First-principles data

amorphous InGaZnO_x (In/Ga/Zn molar ratio 3/1/2), In atom (bonded to 6 O at 2.03 to 2.52 Å), undefected host, quenched structure no. 3 by HSE06 on r²SCAN geometries (remark: such values missed their lab check, which had only other elements; a learned potential made the glass) -> C_Q (e²qQ/h) of ¹¹⁵In -230 MHz
amorphous InGaZnO4 (cooled at 270 K/ps), In atom (bonded to 4 O; 3.04 Å from the defect) at interstitial H (charge +1; as a hydroxyl; nearest metals Ga at 2.6 Å, Zn at 2.7 Å, In at 2.7 Å, In at 3.0 Å and In at 3.0 Å) by LAK on r²SCAN geometries (remark: such values missed their lab check, which had only other elements; a learned potential made the glass; includes a lasting rearrangement of the glass; the sign means little, as η is near 1) -> C_Q (e²qQ/h) of ¹¹⁵In 127 MHz
amorphous InGaZnO_x (In/Ga/Zn molar ratio 5/1/6), In atom (bonded to 5 O; 3.37 Å from the defect) at an O vacancy (charge 0; the missing O was bonded to 3 In; nearest metals In at 1.3 Å, In at 2.2 Å, In at 3.0 Å, Zn at 3.3 Å and In at 3.3 Å) by DFT-r2SCAN (remark: such values missed their lab check, which had only other elements; a learned potential made the glass; includes a lasting rearrangement of the glass; the sign means little, as η is near 1) -> C_Q (e²qQ/h) of ¹¹⁵In -148 MHz, EFG asymmetry parameter η 0.90
amorphous InGaZnO_x (In/Ga/Zn molar ratio 2/1/1), In atom (bonded to 6 O at 2.10 to 2.45 Å), undefected host, quenched structure no. 6 by LAK on r²SCAN geometries (remark: such values missed their lab check, which had only other elements; a learned potential made the glass) -> C_Q (e²qQ/h) of ¹¹⁵In -188 MHz
amorphous InGaZnO_x (In/Ga/Zn molar ratio 10/1/1), In atom (bonded to 4 O; 3.68 Å from the defect) at interstitial H (charge -1; as H on metal; nearest metals In at 1.8 Å, In at 1.9 Å, Ga at 3.1 Å, Ga at 3.3 Å and In at 3.3 Å) by HSE06 on r²SCAN geometries (remark: such values missed their lab check, which had only other elements; a learned potential made the glass; usually not the lowest form at this charge; includes a lasting rearrangement of the glass) -> C_Q (e²qQ/h) of ¹¹⁵In 170 MHz
amorphous InGaZnO_x (In/Ga/Zn molar ratio 4/2/3), In atom (bonded to 6 O; 2.77 Å from the defect) (the lower in coupling of 2 such) at interstitial H (charge -1; as a hydroxyl; nearest metals Zn at 2.4 Å, Zn at 2.6 Å, Ga at 2.7 Å, In at 2.8 Å and In at 2.8 Å) by HSE06 on r²SCAN geometries (remark: such values missed their lab check, which had only other elements; a learned potential made the glass; metals trap two of the electrons, and in HSE06 such forms are almost never as stable as charge +1) -> C_Q (e²qQ/h) of ¹¹⁵In -184 MHz
amorphous In-Ga-Zn oxide (In:Ga:Zn = 5:1:3), In atom (bonded to 6 O at 2.02 to 2.28 Å), defect-free, quenched sample 1 by r²SCAN with semicore states (remark: such values missed their lab check, which had only other elements; a learned potential made the glass; the sign means little, as η is near 1) -> C_Q (e²qQ/h) of ¹¹⁵In 160 MHz
amorphous InGaZnO_x (In/Ga/Zn molar ratio 2/2/1), In atom (bonded to 6 O at 2.06 to 2.39 Å), undefected host, quenched structure no. 4 by LAK on r²SCAN geometries (remark: such values missed their lab check, which had only other elements; a learned potential made the glass) -> C_Q (e²qQ/h) of ¹¹⁵In 273 MHz
non-crystalline In-Ga oxide of metal composition In:Ga = 3:1, In atom (bonded to 5 O; to 6 O without the defect; 2.40 Å from the defect) at an O vacancy (charge +2; the missing O was bonded to 3 In; nearest metals In at 2.3 Å, In at 2.4 Å, In at 2.5 Å, In at 2.8 Å and Ga at 3.7 Å) by LAK on r²SCAN geometries (remark: such values missed their lab check, which had only other elements; a learned potential made the glass) -> C_Q (e²qQ/h) of ¹¹⁵In 238 MHz
non-crystalline In-Zn oxide of metal composition In:Zn = 2:1, In atom (with a share of the trapped electrons; neighbours O at 2.14, 2.14, 2.16 and 2.16 Å; nearest metal In at 2.80 Å; 3.5 Å from the defect) at interstitial H (charge -1; as a hydroxyl; nearest metals In at 2.5 Å, In at 2.8 Å, In at 2.8 Å, In at 3.1 Å and In at 3.4 Å) by HSE06 on r²SCAN geometries (remark: such values missed their lab check, which had only other elements; a learned potential made the glass; metals trap two of the electrons, and in HSE06 such forms are almost never as stable as charge +1; includes a lasting rearrangement of the glass; the sign means little, as η is near 1) -> C_Q (e²qQ/h) of ¹¹⁵In -178 MHz, EFG asymmetry parameter η 0.93
glassy In₂O₃, In atom (bonded to 6 O; 3.58 Å from the defect) at interstitial H (charge -1; as H on metal; nearest metals In at 1.9 Å, In at 2.0 Å, In at 2.8 Å, In at 2.8 Å and In at 3.3 Å) by DFT-r2SCAN (remark: such values missed their lab check, which had only other elements; a learned potential made the glass; usually not the lowest form at this charge) -> C_Q (e²qQ/h) of ¹¹⁵In 245 MHz, EFG asymmetry parameter η 0.77
amorphous InGaZnO_x (In/Ga/Zn molar ratio 3/1/1), In atom (bonded to 5 O and 1 H; to 5 O without the defect; 2.00 Å from the defect) at an O vacancy holding one H (charge -1; as H on metal; the missing O was bonded to 2 In and 1 Zn; nearest metals Ga at 1.1 Å, Zn at 1.8 Å, Zn at 2.0 Å, In at 3.3 Å and Zn at 3.4 Å) by HSE06 on r²SCAN geometries (remark: such values missed their lab check, which had only other elements; a learned potential made the glass; it may ionize in a larger cell; metals trap two of the electrons, and in HSE06 such forms are almost never as stable as charge +1; the sign means little, as η is near 1) -> C_Q (e²qQ/h) of ¹¹⁵In -140 MHz